Simulation summary

* Mg<sub>2</sub>Zn<sub>3</sub>O<sub>5</sub> [Imm2], uniaxially strained by -1% along [100]: MACE-MPA-0 (machine-learned potential) energy relative to the unstrained cell 0.493 meV/atom, uniaxial stress, positive in tension -1.289 GPa
* Fe<sub>3</sub>V<sub>2</sub>Sn<sub>3</sub> [Ibam]: DFT (PBE) net moment 0.77 μB/atom
* Mg<sub>2</sub>OsH<sub>6</sub> [Fm-3m]: GW (G₀W₀@PBE) computed smallest direct gap 4.673 eV
* InAl3O6 [R3]: SevenNet-l3i5+D3(BJ) (machine-learned potential) (remark: without LO-TO splitting) top optical phonon 712 cm-1